DFT results

bare Mo(110), 1,3-diisopropylimidazol-2-ylidene adsorbed, 1.12 nm² cell by r2SCAN+rVV10 -> shortest distance from the molecule's C to the surface's Mo 2.13 Å, shortest distance from the molecule's N to the surface's Mo 2.11 Å, elongation of the molecule's most stretched C-N bond on adsorption 8 %, net Bader charge of the adsorbed molecule -1.19 e